Simulation summary

r2SCAN+rVV10 predicts that Ag<sub>2</sub>MnSnS<sub>4</sub> [#82] has a largest spin moment on one atom of 4.287 μB.
PBE0 predicts that a neutral I vacancy (site 1 of 2) in NbOBrI<sub>2</sub> [#5] (30 atoms per supercell) (remark: doubtful: differences from other cells or methods may come from unequal k-meshes, smearings or other settings) has a largest spin moment on one atom of 0.246 μB.
HSE gives the (110) surface of SrV3O8 [C2/m] (14.0 Å film) a largest spin moment on one atom of 0.832 μB.
r2SCAN50 gives a neutral Cu vacancy in Gd<sub>3</sub>Cu<sub>3</sub>Sb<sub>4</sub> [#220] (40 atoms per supercell) a largest spin moment on one atom of 7.121 μB.
HISS gives a two-dimensional structure of LiCrBr<sub>4</sub> [#10] (3-layer stack) a largest spin moment on one atom of 3.060 μB.
HSEsol gives a (11-20) slab of NiAg<sub>2</sub>Cu<sub>4</sub> [#160] (film 4.0 angstroms in thickness) a largest spin moment on one atom of 0.935 μB.
BLYP gives Ru substituting for Ta (site 1 of 2) in BiTaO4 [P-1] (1 in 4) (remark: doubtful: differences from other cells or methods may come from unequal k-meshes, smearings or other settings) a largest spin moment on one atom of 1.712 μB.
r²SCAN gives TiVO<sub>4</sub> [#29] a largest spin moment on one atom of 0.839 μB.